First-principles data

1. Na4SiSe4 (space group P-421c): r2SCAN+rVV10 shear modulus 8.2 GPa, Young's modulus 22 GPa
2. ZrCu (space group Pm-3m): r²SCAN calculated band gap 0.00 eV